Computed values

formula & case & theory & shortest central atom–ligand distance d(Rh–C) [Å] & center-to-ligand d_max(Rh–C) [Å] & C–Rh–Cp bond angle [degrees] & C-Rh-vtms angle [degrees] & Cp-Rh-vtms angle [degrees] \\
\hline
gaseous RhCp(vtms)(CO)⁻ & doublet, anion of: carbonyl(cyclopentadienyl)(vinyltrimethylsilane)rhodium & ωB97X-D3(BJ) & 1.889 & 2.570 & 131 & 89 & 139 \\